Computed values

Calculations on the initial uptake of (ethylcyclopentadienyl)(pyrrolyl)ruthenium after the inhibitor aniline (100 Pa; a full layer wherever it stays) on adsorbate-free Ru(0001) against model SiOCH (methylated a-SiO2, 2.8 Si-bound CH3 and 1.4 OH per square nanometre) (precursor supplied at 10 Pa) with transition-state theory on rev-vdW-DF2//r²SCAN+rVV10 (no better than guessing on published processes) (remark: this method missed its lab check on sticking probabilities; first steps on ideal surfaces, not a film's selectivity; one patch of a glass that a learned potential made; the slab may have a lower form; this approach missed its lab check on selectivity; uptake on Ru(0001) may be too high; uptake on SiOCH is rough) yield a log10 of the uptake rate on Ru(0001) over that on SiOCH (150 °C) of 12.8, a log10 of the uptake rate on Ru(0001) over that on SiOCH (250 °C) of 10.5 and a log10 of the uptake rate on Ru(0001) over that on SiOCH (350 °C) of 9.0.